Relaxed structures from a DFT study of Ca on Y's site next to Si on Y's site in Y2O3 (Ia-3)

They can include metastable forms, forms that only their symmetry keeps from distorting, and reference structures, such as a clean host or a free molecule. Many lattices were held, and may come from another functional. Learned potentials proposed many of the starting structures, and made any amorphous part.

A supercell with the defect (1 Ca, 48 O, 1 Si and 30 Y atoms, charge +1, net moment 1 μB), relaxed in r2SCAN:
80
Lattice="0 10.6089 0 0 0 -10.6089 -10.6089 0 0" pbc="T T T"
Y -5.302 0.048 -10.593
Ca -0.009 0.004 -10.597
Y -5.277 5.311 -10.607
Y -2.647 7.638 -10.595
Y -7.936 8.267 -10.529
O -6.829 1.372 -9.557
O -3.812 3.924 -9.556
O -9.096 6.656 -9.565
O -1.53 9.212 -9.523
O -9.533 3.759 -9.277
O -6.303 9.114 -9.258
O -1.089 1.536 -9.204
O -6.686 4.239 -9.15
O -4.249 6.8 -9.225
O -3.958 1.036 -9.122
O -1.361 6.326 -9.138
O -9.182 9.509 -9.079
Y -5.299 2.649 -8.281
Y 0 7.978 -8.3
Y -2.299 0.005 -7.972
Y -8.292 5.291 -7.974
Y -2.972 5.295 -7.962
Y -7.627 10.599 -7.951
Y -0.005 2.645 -7.628
Y -5.276 7.95 -7.616
O -9.237 1.02 -6.825
O -1.367 4.256 -6.782
O -6.682 6.35 -6.776
O -3.948 9.574 -6.78
O -4.25 3.801 -6.675
O -9.534 6.828 -6.656
O -1.014 9.133 -6.654
O -6.342 1.481 -6.627
O -9.097 3.949 -6.384
O -1.506 1.369 -6.316
O -3.801 6.677 -6.348
O -6.835 9.221 -6.323
Y -0.022 0.107 -5.269
Y -8.014 2.334 -5.32
Y -2.654 2.99 -5.287
Y -10.606 5.303 -5.308
Y -5.282 5.277 -5.302
Y -7.885 7.576 -5.31
Y -2.633 8.308 -5.311
Y -5.313 10.57 -5.304
O -1.481 6.693 -4.263
O -3.894 1.371 -4.245
O -9.761 1.766 -4.186
O -6.803 3.89 -4.241
O -1.084 3.857 -3.911
O -6.325 6.765 -3.932
O -4.256 9.108 -3.922
O -3.947 4.241 -3.782
O -9.209 6.428 -3.816
O -1.347 9.572 -3.814
O -6.892 0.887 -3.621
O -8.831 9.6 -3.57
Y -5.321 2.657 -2.972
Y -0.022 7.957 -3
Y -2.314 5.309 -2.652
Si -7.919 0.028 -2.604
Y -2.991 0.013 -2.638
Y -7.614 5.304 -2.645
Y -10.599 2.614 -2.399
Y -5.306 7.948 -2.327
O -8.732 1.057 -1.573
O -6.901 9.699 -1.637
O -1.372 1.096 -1.544
O -9.209 4.174 -1.515
O -3.932 6.378 -1.508
O -4.277 1.499 -1.378
O -6.332 3.837 -1.374
O -1.024 6.828 -1.39
O -9.718 8.817 -1.193
O -1.49 3.954 -1.052
O -6.782 6.715 -1.053
O -3.891 9.243 -1.051
Y -2.618 2.318 -0.011
Y -7.902 2.966 -0.037
Y -10.599 5.276 -0.013

A supercell with the defect (1 Ca, 48 O, 1 Si and 30 Y atoms, charge +1, net moment 1 μB), relaxed in HSE06:
80
Lattice="0 10.6089 0 0 0 -10.6089 -10.6089 0 0" pbc="T T T"
Ca -0.017 0.009 -10.59
Y -5.3 0.053 -10.591
Y -2.645 7.635 -10.595
Y -7.924 8.262 -10.512
O -6.827 1.375 -9.555
O -3.815 3.925 -9.555
O -9.096 6.657 -9.563
O -1.536 9.21 -9.517
O -9.533 3.763 -9.275
O -6.303 9.117 -9.254
O -1.094 1.542 -9.201
O -6.685 4.24 -9.153
O -4.247 6.796 -9.225
O -3.957 1.04 -9.125
O -1.362 6.33 -9.14
O -9.175 9.502 -9.075
Y -5.298 2.649 -8.282
Y 0 7.981 -8.298
Y -2.298 0.007 -7.972
Y -8.295 5.29 -7.975
Y -2.974 5.296 -7.963
Y -7.625 10.6 -7.948
Y -0.007 2.647 -7.626
Y -5.271 7.948 -7.613
O -9.238 1.023 -6.825
O -1.369 4.255 -6.78
O -6.679 6.348 -6.775
O -3.947 9.571 -6.777
O -4.247 3.802 -6.675
O -9.533 6.825 -6.658
O -1.018 9.14 -6.655
O -6.346 1.477 -6.628
O -9.097 3.95 -6.387
O -1.508 1.373 -6.32
O -3.803 6.676 -6.35
O -6.831 9.215 -6.327
Y -0.029 0.12 -5.269
Y -8.021 2.333 -5.32
Y -2.654 2.995 -5.286
Y -10.605 5.301 -5.311
Y -5.278 5.273 -5.301
Y -7.877 7.564 -5.318
Y -2.632 8.311 -5.312
Y -5.314 10.566 -5.306
O -1.474 6.696 -4.264
O -3.902 1.37 -4.245
O -9.777 1.783 -4.2
O -6.798 3.885 -4.238
O -1.087 3.869 -3.911
O -6.327 6.757 -3.931
O -4.254 9.107 -3.924
O -3.945 4.24 -3.783
O -9.207 6.425 -3.824
O -1.349 9.568 -3.818
O -6.894 0.881 -3.621
O -8.836 9.595 -3.56
Y -5.318 2.659 -2.973
Y -0.028 7.947 -3.013
Si -7.924 0.023 -2.606
Y -2.997 0.014 -2.639
Y -7.609 5.303 -2.645
Y -2.308 5.31 -2.65
Y -10.6 2.619 -2.405
Y -5.303 7.944 -2.327
O -8.738 1.053 -1.58
O -1.376 1.104 -1.55
O -6.911 9.695 -1.63
O -9.206 4.175 -1.511
O -3.931 6.379 -1.507
O -4.274 1.497 -1.378
O -6.333 3.841 -1.374
O -1.027 6.828 -1.394
O -9.735 8.79 -1.176
O -1.485 3.955 -1.052
O -6.774 6.716 -1.052
O -3.898 9.245 -1.055
Y -2.616 2.32 -0.013
Y -7.896 2.979 -0.032
Y -10.601 5.279 -0.013
Y -5.273 5.311 0.001

A supercell with the defect (1 Ca, 48 O, 1 Si and 30 Y atoms, charge +1, net moment 1 μB), relaxed in PBEsol:
80
Lattice="0 10.6089 0 0 0 -10.6089 -10.6089 0 0" pbc="T T T"
Y -5.304 0.045 -10.595
Y -2.651 7.628 -10.59
Y -7.972 8.271 -10.548
O -6.823 1.376 -9.557
O -3.822 3.922 -9.555
O -9.107 6.651 -9.553
O -1.541 9.199 -9.503
O -9.532 3.768 -9.268
O -6.313 9.124 -9.261
O -1.097 1.526 -9.196
O -6.689 4.237 -9.155
O -4.249 6.789 -9.224
O -3.957 1.035 -9.129
O -1.368 6.324 -9.139
O -9.189 9.501 -9.061
Y -5.298 2.647 -8.291
Y -0.003 7.971 -8.299
Y -2.294 0.002 -7.969
Y -8.302 5.289 -7.973
Y -2.981 5.293 -7.962
Y -7.62 10.594 -7.955
Y -0.007 2.643 -7.622
Y -5.275 7.952 -7.618
O -9.232 1.025 -6.814
O -1.37 4.254 -6.771
O -6.681 6.348 -6.773
O -3.943 9.569 -6.773
O -4.247 3.802 -6.677
O -9.531 6.812 -6.659
O -1.016 9.138 -6.65
O -6.343 1.475 -6.634
O -9.106 3.944 -6.38
O -3.807 6.679 -6.353
O -1.49 1.371 -6.31
O -6.821 9.214 -6.332
Y -0.025 0.095 -5.275
Y -8.001 2.336 -5.331
Y -2.653 2.995 -5.288
Y -10.606 5.313 -5.301
Y -5.277 5.279 -5.302
Y -7.876 7.563 -5.324
Y -2.627 8.306 -5.301
Y -5.307 10.565 -5.308
O -1.475 6.688 -4.251
O -3.896 1.372 -4.246
O -9.757 1.774 -4.177
O -6.791 3.893 -4.242
O -1.075 3.85 -3.909
O -6.325 6.761 -3.934
O -4.25 9.112 -3.923
O -3.938 4.239 -3.791
O -9.203 6.444 -3.819
O -1.347 9.566 -3.814
O -6.885 0.908 -3.64
O -8.851 9.639 -3.623
Y -5.315 2.66 -2.975
Y -0.005 7.973 -2.961
Si -7.927 0.039 -2.618
Y -2.998 0.015 -2.639
Y -7.608 5.309 -2.646
Y -2.308 5.31 -2.65
Y -10.606 2.626 -2.375
Y -5.304 7.947 -2.324
O -6.894 9.706 -1.653
O -8.745 1.093 -1.594
O -1.379 1.103 -1.538
O -9.207 4.18 -1.502
O -3.933 6.376 -1.504
O -4.273 1.493 -1.38
O -6.334 3.845 -1.377
O -1.047 6.806 -1.387
O -9.695 8.822 -1.189
O -1.48 3.948 -1.052
O -6.776 6.718 -1.061
O -3.892 9.241 -1.056
Y -2.618 2.309 -0.007
Y -7.896 2.984 -0.03
Y -10.601 5.28 -0.006
Y -5.281 5.315 0.001
Ca -0.022 10.566 -0.001

A supercell with the defect (1 Ca, 48 O, 1 Si and 30 Y atoms, charge +1, net moment 1 μB), relaxed in RPBE:
80
Lattice="0 10.6089 0 0 0 -10.6089 -10.6089 0 0" pbc="T T T"
Y -5.303 0.045 -10.596
Y -5.281 5.314 -10.607
Y -2.65 7.641 -10.589
Y -7.965 8.268 -10.545
O -6.84 1.368 -9.568
O -3.809 3.927 -9.561
O -9.091 6.646 -9.558
O -1.547 9.213 -9.514
O -9.538 3.75 -9.277
O -6.303 9.11 -9.268
O -1.085 1.541 -9.203
O -4.254 6.804 -9.227
O -3.962 1.028 -9.117
O -6.688 4.242 -9.142
O -1.359 6.32 -9.127
O -9.189 9.515 -9.056
Y -5.298 2.649 -8.284
Y -0.001 7.978 -8.297
Y -2.296 0.007 -7.969
Y -8.291 5.296 -7.967
Y -2.973 5.296 -7.961
Y -7.624 10.597 -7.955
Y -0.004 2.644 -7.626
Y -5.278 7.955 -7.62
O -9.233 1.02 -6.828
O -1.364 4.262 -6.784
O -6.682 6.354 -6.78
O -3.947 9.58 -6.786
O -4.254 3.794 -6.673
O -6.332 1.493 -6.629
O -9.541 6.84 -6.645
O -1.005 9.127 -6.646
O -9.091 3.954 -6.374
O -1.5 1.365 -6.302
O -3.795 6.678 -6.345
O -6.837 9.23 -6.322
Y -0.009 0.088 -5.274
Y -7.998 2.341 -5.329
Y -2.652 2.99 -5.288
Y -10.604 5.314 -5.302
Y -5.283 5.285 -5.303
Y -7.89 7.594 -5.304
Y -2.628 8.305 -5.305
Y -5.306 10.571 -5.307
O -3.883 1.372 -4.251
O -1.486 6.689 -4.258
O -9.753 1.773 -4.179
O -6.803 3.9 -4.246
O -1.074 3.845 -3.911
O -6.324 6.778 -3.935
O -4.255 9.102 -3.926
O -3.946 4.249 -3.777
O -9.21 6.433 -3.803
O -1.339 9.578 -3.804
O -8.821 9.61 -3.658
O -6.879 0.905 -3.633
Y -5.317 2.66 -2.972
Y -0.007 7.974 -2.972
Y -2.316 5.311 -2.652
Si -7.923 0.021 -2.632
Y -2.988 0.015 -2.639
Y -7.616 5.308 -2.645
Y -10.606 2.619 -2.386
Y -5.306 7.949 -2.327
O -6.893 9.687 -1.666
O -8.75 1.05 -1.588
O -1.372 1.095 -1.547
O -9.212 4.177 -1.517
O -3.935 6.372 -1.513
O -4.279 1.506 -1.376
O -6.33 3.83 -1.37
O -1.036 6.823 -1.383
O -9.724 8.802 -1.174
O -6.789 6.711 -1.051
O -1.494 3.956 -1.044
O -3.879 9.247 -1.049
Y -2.618 2.316 -0.008
Y -7.903 2.971 -0.032
Y -10.599 5.278 -0.005
Ca -0.005 10.589 -0.002
